LDA gives cubic Hg2Sn (Fm-3m, No. 225) an energy of formation of 0.03 eV/atom.
PBEsol predicts that trigonal AlGaInSb3 (P3m1, No. 156) has a lattice constant a of 4.431 Å, a lattice constant c of 10.83 Å, a density of 5.200 g/cm³ and a mean distance to the nearest neighbour of 2.678 Å.
r²SCAN gives orthorhombic BaCuO2 (Pmma, No. 51) a density of 6.092 g/cm³, a mean distance to the nearest neighbour of 2.126 Å, a lattice constant a of 5.869 Å, a lattice constant b of 3.698 Å, a lattice constant c of 5.849 Å and a shortest distance from Cu to another atom of 1.917 Å.
MACE-MPA-0 (machine-learned potential) predicts that cubic CCd2 (Fm-3m, No. 225) (remark: without LO-TO splitting) has a top optical phonon of 124 cm-1.
PET-OMat-S (machine-learned potential) predicts that Cd3SSeTe (P3m1) (+1.5% biaxial strain in the (0001) plane) has a lowest optical phonon at the zone centre (negative if imaginary) of 28.02 cm⁻¹.
HSE06@PBE predicts that rhombohedral CSi (R-3m, No. 166) has a theoretical smallest direct gap of 2.670 eV. Experiment gives CSi (cubic, F-43m) a smallest direct gap of 6.0 eV (300 K).
PBEsol predicts that tetragonal HfN2OTi2 (I4mm, No. 107) (remark: without LO-TO splitting) has a top optical phonon of 651 cm-1.
r²SCAN gives cubic O3SrTi (Pm-3m, No. 221) (-3% biaxial strain in the (111) plane, other dimensions held) a theoretical band gap of 2.47 eV. When unstrained O3SrTi (Pm-3m) is measured, the band gap is 3.2 eV (bulk).
WC gives rhombohedral AgCoMo3Nb3 (R3, No. 146) a net moment of 0.16 μB/atom.
PET-OMAD-S+D3(BJ) (machine-learned potential) predicts that HgCdSe2 (P3m1) (+1.5% shear strain between [1-100] and [0001]) has a lowest optical phonon at the zone centre (negative if imaginary) of 18.38 cm⁻¹.
r²SCAN gives rhombohedral Fe2LuO4 (R-3m, No. 166) (spins alternating (10-10) planes) (remark: doubtful: it includes the strain energy of another functional's geometry) an energy relative to the ferromagnetic start of -47.34 meV per Fe atom.
PET-OMat-S (machine-learned potential) predicts that trigonal AlBiGaSb (P3m1, No. 156) (+1.5% biaxial strain in the (0001) plane) has a lowest optical phonon at the zone centre (negative if imaginary) of 35.72 cm⁻¹.
PET-OMat-S (machine-learned potential) gives CeZrNi4 (F-43m) a lowest optical phonon at the zone centre (negative if imaginary) of 85.75 cm⁻¹.
PBE+D3 predicts that monoclinic AgGaH4O4 (P2/m, No. 10) has a hole mass (harmonic mean over directions) of 2.517 m_e.
revPBE+D3(BJ) predicts that PbCdSSe (R3m) (at 1 GPa) has a mean electron mass of 0.22 m_e.
r²SCAN+rVV10 predicts that Pt3PdGe2Si2 (Pm) has a theoretical band gap of 0.00 eV.
PBE gives rhombohedral O9Pb3W2 (R-3c, No. 167) a hole mass (harmonic mean over directions) of 0.845 m_e.
PET-OMAD-S (machine-learned potential) predicts that BaCaTi2O6 (P4/mmm) (-1% uniaxial strain along [110]) has an energy relative to the unstrained cell of 1.026 meV/atom and a uniaxial stress, positive in tension of -2.789 GPa.
PET-OMat-S (machine-learned potential) gives trigonal CrNiP2 (P-3m1, No. 164) an energy of formation of -0.46 eV/atom.
PBE gives wurtzite AlN (P63mc, No. 186) (+1% uniaxial strain along [11-20]) an energy relative to the unstrained cell of 1.009 meV/atom and a uniaxial stress, positive in tension of 3.114 GPa.
PBE0@PBE gives monoclinic BeCd2Se4Zn (Pm, No. 6) (+0.75% biaxial strain in the (100) plane) a theoretical smallest direct gap of 2.534 eV.
rVV10 gives In4GaAlP6 (Cm) (+3% uniaxial strain along [100], other dimensions held) a mean electron mass of 0.07 m_e.
PBEsol gives rhombohedral Bi2FeO6Ru (R3, No. 146) a volume of 12.1 Å³/atom.
LAK predicts that orthorhombic Al2In2Sr (Imm2, No. 44) has a volume of 26.2 Å³/atom.